- Ir$_2$CoPtGe$_4$Si$_4$ [P2/m, No. 10]: DFT (PBEsol) average volume per atom 16 Å^3/atom
- Zr$_2$Ir$_2$NiCuAl$_2$ [P$\bar{4}$m2, No. 115], neutral antisite Ir on the Al sublattice, 32 atoms per supercell, pure elements as reference: DFT (r2SCAN) E$_{form}$ 1.5 eV
- PdAuIn$_2$ [Fm$\bar{3}$m, No. 225], (110) slab, slab thickness = 4.7 Å: DFT (r2SCAN) calculated energy gap 0.0 eV
- D019 Ti$_3$Al, (10$\bar{1}$1) slab, slab thickness = 6.7 Å: hybrid DFT (HSE06) calculated energy gap 0.0 eV; vs measured: bulk Ti3Al (P63/mmc): band gap 0 eV (metallic, no gap)
- In$_2$SiS [P$\bar{4}$m2, No. 115]: DFT (r2SCAN) shear modulus (VRH average) 26.48 GPa, polycrystalline Young's modulus (Hill) 68.41 GPa, elastic stiffness constant C$_{11}$ 101.9 GPa, elastic stiffness constant C$_{12}$ 29.03 GPa, elastic stiffness constant C$_{13}$ 43.33 GPa, elastic stiffness constant C$_{33}$ 64.24 GPa
- Ni2Ge [P-62m], neutral Ge vacancy (site 1 of 2), 27-atom cell, Ge-rich: DFT (r2SCAN) E$_{form}$ 2.4 eV
- BaLaPd$_2$Sb$_2$ [P$\bar{3}$m1, No. 164], substitutional Pb impurity at the Sb site, 1 out of 8: hybrid DFT (HSE06) average DOS within approximately ±0.4 eV of the Fermi level 0.286 states/eV per atom
- ThFeH$_6$ [R$\bar{3}$m, No. 166], substitutional Lu impurity at the Th site, 1 out of 4: TASK net spin magnetisation per cell 1 μ_B, largest on-site spin moment 0.467 μ_B
- Ge$_2$C [I4$_1$/amd, No. 141], neutral interstitial O atom, 30-atom supercell, C-rich conditions: DFT (LDA) (remark: doubtful: it includes the strain energy of another functional's geometry) E$_{form}$ -2.2 eV
- Au4In3Sb [Pmm2], Hg substituting for Au (next to 2 Au, 3 In and 4 Sb), 1 in 16: DFT (PBEsol) ΔE$_{sub}$ 0.4 eV
- BaAl2Te4 [P4/nbm], (100) surface, 16.9 Å film: DFT (LDA) ionization energy 5.7 eV
- Mg$_2$SiO$_4$ [P$\bar{3}$m1, No. 164], substitutional Ga impurity at the Si site, 1 out of 6: WC net spin magnetisation per cell 0.997 μ_B, largest on-site spin moment 0.179 μ_B
- Hf4GaGeC2 [P-6m2], (11-20) surface, 8.2 Å film: hybrid DFT (HSE06) average DOS within approximately ±0.2 eV of the Fermi level 0.486 states/eV per atom
- SnZnCrSe4 [Imma], Au substituting for Sn, 1 in 4: MACE-MPA-0 (machine-learned potential) ΔE$_{sub}$ 1.0 eV
- Hf$_4$ZrC$_2$N$_3$ [I4mm, No. 107], neutral N vacancy (site 3 of 3), cell size N$_{atoms}$ = 50: DFT (PBEsol) average DOS within approximately ±0.4 eV of the Fermi level 0.249 states/eV per atom
- W$_3$Se$_2$ [I4/mmm, No. 139]: hybrid DFT (HSE06) average DOS within approximately ±0.4 eV of the Fermi level 0.539 states/eV per atom